Simulation summary

compound & space group & case & method & remark & result \\
\hline
In5Sb3As2 & I-4m2 & -1.5% biaxial strain in the (001) plane & PBE & doubtful & E$_{strained}$ − E$_{unstrained}$ 2.876 meV per atom \\
MoSi$_{3}$C$_{4}$ & Cm & under uniaxial strain of -1% in the [001] direction & MACE-MPA-0 (machine-learned potential) & - & E$_{strained}$ − E$_{unstrained}$ 0.931 meV per atom; applied uniaxial stress (σ > 0 for tension) -2.648 GPa \\
ordered Sn$_{0.5625}$Si$_{0.4375}$ & Cm & +1.2% (001) biaxial strain & LDA & - & E$_{strained}$ − E$_{unstrained}$ 2.463 meV per atom; average in-plane normal stress (+ tensile, − compressive) 1.211 GPa \\
BaCaTi2O6 & Imm2 & +2% biaxial strain in the (001) plane & MACE-MPA-0+D3(BJ) (machine-learned potential) & - & E$_{strained}$ − E$_{unstrained}$ 10.45 meV per atom; average in-plane normal stress (+ tensile, − compressive) 6.608 GPa \\
WTi$_{4}$C$_{5}$ & R$\bar{3}$m & -0.75% (0001) biaxial strain & GFN1-xTB (tight binding) & - & E$_{strained}$ − E$_{unstrained}$ 1.764 meV per atom; average in-plane normal stress (+ tensile, − compressive) -3.808 GPa \\
HgO & P3221 & +0.75% uniaxial strain along [1-100] & r²SCAN+D3(BJ)-ATM & - & E$_{strained}$ − E$_{unstrained}$ 0.112 meV per atom; applied uniaxial stress (σ > 0 for tension) 0.284 GPa \\
SiO$_{2}$ (silicon dioxide) & Ima2 & +2.25% biaxial (100) strain at constant perpendicular cell length & PBEsol & - & E$_{strained}$ − E$_{unstrained}$ 2.774 meV per atom; average in-plane normal stress (+ tensile, − compressive) 1.107 GPa \\
GaBAs$_{2}$ & R3m & -1% (10$\bar{1}$0) biaxial strain & PBEsol & - & E$_{strained}$ − E$_{unstrained}$ 2.655 meV per atom; average in-plane normal stress (+ tensile, − compressive) -2.253 GPa \\
MgCdZnO3 & Cm & +1.5% biaxial strain in the (001) plane, other dimensions held & MACE-MPA-0 (machine-learned potential) & - & E$_{strained}$ − E$_{unstrained}$ 4.125 meV per atom; average in-plane normal stress (+ tensile, − compressive) 3.113 GPa \\
BiSb3Se2Te4 & R3m & -4.5% biaxial strain in the (0001) plane, other dimensions held & PET-OMat-S+D3(BJ) (machine-learned potential) & - & E$_{strained}$ − E$_{unstrained}$ 34.81 meV per atom; average in-plane normal stress (+ tensile, − compressive) -4.504 GPa \\
Hf2Ta5C7 & I4/mmm & +3% uniaxial strain along [110], other dimensions held & SevenNet-0 (machine-learned potential) & - & E$_{strained}$ − E$_{unstrained}$ 17.95 meV per atom; applied uniaxial stress (σ > 0 for tension) 15.88 GPa \\
BaSr$_{2}$Ti$_{3}$O$_{9}$ & P4/mmm & +1.6% biaxial (001) strain at constant perpendicular cell length & PBEsol & - & E$_{strained}$ − E$_{unstrained}$ 7.773 meV per atom; average in-plane normal stress (+ tensile, − compressive) 6.490 GPa \\
Pb5SSe2Te2 & R3m & +2.4% biaxial strain in the (0001) plane & PBEsol & - & E$_{strained}$ − E$_{unstrained}$ 7.121 meV per atom; average in-plane normal stress (+ tensile, − compressive) 1.585 GPa \\
VMoC$_{2}$ & P4/mmm & +2.25% biaxial (110) strain at constant perpendicular cell length & PET-OMAD-S (machine-learned potential) & - & E$_{strained}$ − E$_{unstrained}$ 21.59 meV per atom; average in-plane normal stress (+ tensile, − compressive) 15.07 GPa \\
Sr$_{2}$SnTiO$_{6}$ & I4/m & -1% (100) biaxial strain & LDA & - & E$_{strained}$ − E$_{unstrained}$ 2.830 meV per atom; average in-plane normal stress (+ tensile, − compressive) -3.758 GPa \\
NiFe & R$\bar{3}$m & under uniaxial strain of +1% in the [0001] direction & MACE-MPA-0 (machine-learned potential) & - & E$_{strained}$ − E$_{unstrained}$ 1.065 meV per atom; applied uniaxial stress (σ > 0 for tension) 2.975 GPa \\
InGaO3 & R3c & -1.6% biaxial strain in the (11-20) plane & r2SCAN & - & E$_{strained}$ − E$_{unstrained}$ 5.768 meV per atom; average in-plane normal stress (+ tensile, − compressive) -5.175 GPa \\
Hf$_{2}$S$_{3}$O & P2$_{1}$ & -2.4% biaxial (100) strain at constant perpendicular cell length & PBE & doubtful & E$_{strained}$ − E$_{unstrained}$ 15.83 meV per atom \\
RuNbO$_{4}$ & Cmmm & shear strain of +2.25% between the [100] and [010] directions & MACE-MPA-0 (machine-learned potential) & - & E$_{strained}$ − E$_{unstrained}$ 0.509 meV per atom; shear stress component 0.636 GPa \\
Sc$_{2}$InN$_{3}$ & P$\bar{3}$m1 & +3% biaxial (0001) strain at constant perpendicular cell length & r²SCAN+D3(BJ) & - & E$_{strained}$ − E$_{unstrained}$ 32.75 meV per atom; average in-plane normal stress (+ tensile, − compressive) 14.05 GPa \\
η′-Cu$_{6}$Sn$_{5}$ & - & +3% biaxial (001) strain at constant perpendicular cell length & MACE-MPA-0 (machine-learned potential) & - & E$_{strained}$ − E$_{unstrained}$ 15.62 meV per atom; average in-plane normal stress (+ tensile, − compressive) 4.172 GPa \\
zinc-blende ZnS & - & shear strain of +4.5% between the [110] and [001] directions & Stillinger-Weber (force field) & - & E$_{strained}$ − E$_{unstrained}$ 3.193 meV per atom; shear stress component 1.233 GPa \\
GaAlNAs & P3m1 & +1% (0001) biaxial strain & SevenNet-0 (machine-learned potential) & - & E$_{strained}$ − E$_{unstrained}$ 1.369 meV per atom; average in-plane normal stress (+ tensile, − compressive) 1.289 GPa \\
Sn2S3Se & Pmc21 & +1.2% uniaxial strain along [010] & PBE+D3(BJ) & - & E$_{strained}$ − E$_{unstrained}$ 1.031 meV per atom; applied uniaxial stress (σ > 0 for tension) 1.227 GPa \\